Computed values

formula  space group  theory  remark  E$_f$ [eV/atom]
lanthanum yttrium oxide  No. 156  r2SCAN meta-GGA  doubtful: it includes the strain energy of another functional's geometry  -3.8